{"compound": "Cs2MoCl4F2", "space_group": "C2/m", "method": "r²SCAN+U+rVV10", "shortest Mo–F bond length [angstrom]": 1.93, "shortest Mo–Cl bond length [angstrom]": 2.39, "shortest Cs–F bond length [angstrom]": 3.14}
{"compound": "Mg4Pt3Au", "space_group": "R-3m", "method": "r2SCAN", "shortest Mg–Pt bond length [angstrom]": 2.71, "shortest Mg–Au bond length [angstrom]": 2.76}
{"compound": "PdAu₄Zn", "space_group": "C2/m", "method": "r2SCAN", "shortest Au–Zn bond length [angstrom]": 2.80, "shortest Pd–Au bond length [angstrom]": 2.80}
{"compound": "Rh5AgGa4", "space_group": "P4/mmm", "method": "r2SCAN", "shortest Rh–Ga bond length [angstrom]": 2.50, "shortest Rh–Ag bond length [angstrom]": 2.83}
{"compound": "PdPt₈B₅", "space_group": "C2/m", "method": "r2SCAN", "shortest Pt–B bond length [angstrom]": 2.06, "shortest Pd–B bond length [angstrom]": 2.21}
{"compound": "Sc3PtZn3Si2", "space_group": "P-62m", "method": "r2SCAN", "shortest Zn–Si bond length [angstrom]": 2.51, "shortest Pt–Zn bond length [angstrom]": 2.60, "shortest Sc–Pt bond length [angstrom]": 2.74}
{"compound": "V₂CoRh₅", "space_group": "Pbam", "method": "r2SCAN", "shortest V–Rh bond length [angstrom]": 2.56, "shortest Co–Rh bond length [angstrom]": 2.58}
{"compound": "Hf₂IrSi₂", "space_group": "P4/mbm", "method": "r2SCAN", "shortest Si–Si distance [angstrom]": 2.38, "shortest Ir–Si bond length [angstrom]": 2.42, "shortest Hf–Si bond length [angstrom]": 2.71}
{"compound": "KSrPuCl₆", "space_group": "P3̄1c", "method": "r²SCAN+rVV10", "shortest Pu–Cl bond length [angstrom]": 2.73, "shortest Sr–Cl bond length [angstrom]": 2.88, "shortest K–Cl bond length [angstrom]": 3.11}
{"compound": "C₁₆H₂₄Cl₆N₂Pt", "space_group": "P1̄", "method": "r²SCAN+rVV10", "shortest N–H bond length [angstrom]": 1.03, "shortest H–C bond length [angstrom]": 1.08, "shortest N–C bond length [angstrom]": 1.35, "shortest C–C distance [angstrom]": 1.38, "shortest H–Cl bond length [angstrom]": 2.25, "shortest Pt–Cl bond length [angstrom]": 2.33}
{"compound": "Sr₂AcPaP₄", "space_group": "P2/m", "method": "r²SCAN+rVV10", "shortest Pa–P bond length [angstrom]": 2.76, "shortest Ac–P bond length [angstrom]": 3.04, "shortest Sr–P bond length [angstrom]": 3.04}
{"compound": "Y2MgZn7", "space_group": "P-4m2", "method": "r2SCAN", "shortest Zn–Zn distance [angstrom]": 2.41, "shortest Mg–Zn bond length [angstrom]": 2.64, "shortest Y–Zn bond length [angstrom]": 3.11}
{"compound": "SiAsH", "space_group": "Pm", "method": "r²SCAN+rVV10", "shortest Si–H bond length [angstrom]": 1.49, "shortest Si–As bond length [angstrom]": 2.37}
{"compound": "HgCoV₂O₇", "space_group": "C2", "method": "r²SCAN+U", "shortest V–O bond length [angstrom]": 1.66, "shortest Co–O bond length [angstrom]": 2.07, "shortest Hg–O bond length [angstrom]": 2.23}
{"compound": "BaIrCuAl₅", "space_group": "Imm2", "method": "r2SCAN", "shortest Cu–Al bond length [angstrom]": 2.35, "shortest Ir–Al bond length [angstrom]": 2.39, "shortest Ba–Cu bond length [angstrom]": 3.41}
{"compound": "Ru₂Sn₁₃", "space_group": "P1̄", "method": "r2SCAN", "shortest Ru–Sn bond length [angstrom]": 2.60, "shortest Sn–Sn distance [angstrom]": 2.92}
{"compound": "La₃AgO", "space_group": "Pnma", "method": "r²SCAN+rVV10", "shortest La–O bond length [angstrom]": 2.57, "shortest La–Ag bond length [angstrom]": 3.08}
{"compound": "Y₄Cu₂AuZn", "space_group": "R3̄m", "method": "r2SCAN", "shortest Y–Cu bond length [angstrom]": 2.94, "shortest Y–Au bond length [angstrom]": 3.05, "shortest Y–Zn bond length [angstrom]": 3.05}
{"compound": "Zr₄Zn₂S", "space_group": "C2/m", "method": "r2SCAN", "shortest Zn–Zn distance [angstrom]": 2.48, "shortest Zr–S bond length [angstrom]": 2.51}
{"compound": "Zr₆RuCu₅", "space_group": "Cmmm", "method": "r2SCAN", "shortest Zr–Cu bond length [angstrom]": 2.79, "shortest Zr–Ru bond length [angstrom]": 2.81}
{"compound": "Rb₃BiV₂O₈", "space_group": "P3̄m1", "method": "r2SCAN", "shortest V–O bond length [angstrom]": 1.65, "shortest Bi–O bond length [angstrom]": 2.34, "shortest Rb–O bond length [angstrom]": 2.72}
{"compound": "Cs2RbRhF6", "space_group": "Fm-3m", "method": "r2SCAN", "shortest Rh–F bond length [angstrom]": 1.99, "shortest Rb–F bond length [angstrom]": 2.64, "shortest Cs–F bond length [angstrom]": 3.29}
{"compound": "Sc₃Ag", "space_group": "Immm", "method": "r2SCAN", "shortest Sc–Ag bond length [angstrom]": 2.87}
{"compound": "PtCuGa₄", "space_group": "P4/mmm", "method": "r2SCAN", "shortest Cu–Ga bond length [angstrom]": 2.51, "shortest Pt–Ga bond length [angstrom]": 2.56}